{"compound": "SiH3(NiPr2) on a Si(100)-(2×1) slab whose dimer atoms each carry one H", "system": "non-dissociative adsorption, θ = 0.85 nm⁻²", "method": "RPBE-D3//r2SCAN+rVV10", "remark": "not checked against measurements", "adsorption energy, defined as E(adsorbate/surface) − E(surface) − E(free adsorbate) [eV]": -0.40}
{"compound": "SiI3N(CH3)2 adspecies on the Si termination of NbSi2(10-12)", "method": "r2SCAN+rVV10//rev-vdW-DF2", "remark": "the same calculation in rev-vdW-DF2 missed its lab check", "energy of adsorption (negative = exothermic) [eV]": -1.03, "E_form relative to CH4, NH3, SiH4, HI and H2 gases [eV]": -1.56}
{"compound": "O-precovered Ru(10-15) (8.9 O per nm²) with adsorbed NH3", "system": "supercell area of 1.35 nm²", "method": "RPBE//rev-vdW-DF2", "remark": "the same calculation in rev-vdW-DF2 missed its lab check on clean surfaces; the layer rearranges into a higher form than its reference, and a lower one may exist; the search may have missed a lower arrangement of the layer", "energy of adsorption (negative = exothermic) [eV]": -0.97, "change in adsorption energy relative to the clean surface (positive = weaker binding) [eV]": -0.12}
{"compound": "SiBr2Cl2 adsorbed on the TiSi2 (131) facet terminated by silicon and titanium (C54 structure, a axis shortest, c axis longest)", "method": "RPBE//rev-vdW-DF2", "remark": "the same calculation in rev-vdW-DF2 missed its lab check; some starts fell apart, so it may be short-lived", "energy of adsorption (negative = exothermic) [eV]": 0.18, "ΔEf [HCl(g)/SiH4(g)/HBr(g)/H2(g) reference] [eV]": -2.50}
{"compound": "N2O adsorbed on bare Si0.5Ge0.5(100), with buckled dimers (p(2×2))", "system": "coverage 0.82 per nm², intact", "method": "ωB97M-V//r2SCAN+rVV10", "remark": "the same calculation in r2SCAN+rVV10 missed its lab check; one random arrangement of the alloy; at best metastable, as a reacted form is lower in r2SCAN+rVV10", "adsorption energy, defined as E(adsorbate/surface) − E(surface) − E(free adsorbate) [eV]": -0.22}
{"compound": "GaMe3 adsorbed on β-Si3N4(0001) with 6.0 NH2 and 6.0 NH per nm²", "system": "non-dissociative adsorption, θ = 0.67 nm⁻²", "method": "RPBE-D3//r2SCAN+rVV10", "remark": "not checked against measurements", "adsorption energy, defined as E(adsorbate/surface) − E(surface) − E(free adsorbate) [eV]": -0.97}
{"compound": "TiF4 adsorbed on hydroxylated α-quartz SiO2(0001) with 9.7 geminal OH groups per nm²", "system": "non-dissociative adsorption, θ = 0.70 nm⁻²", "method": "rev-vdW-DF2//r2SCAN+rVV10", "remark": "the same calculation in r2SCAN+rVV10 missed its lab check", "adsorption energy, defined as E(adsorbate/surface) − E(surface) − E(free adsorbate) [eV]": -0.55}
{"compound": "C2H2 precursor or reactant on an unpassivated α-Al2O3(0001) surface", "system": "non-dissociative adsorption, θ = 0.73 nm⁻²", "method": "RPBE-D3//r2SCAN+rVV10", "adsorption energy, defined as E(adsorbate/surface) − E(surface) − E(free adsorbate) [eV]": -0.90}